amorphous In-Ga-Zn oxide (In:Ga:Zn = 1:3:2), nearest metal to an H on metal at an O vacancy holding one H (charge +1)
functional: HSE06 ΔSCF on r²SCAN geometries
remark: not checked against measurements; a learned potential made the glass
1σ scatter in ΔEB(Zn 2p) over 4 sites where the atom is Zn: 0.15 eV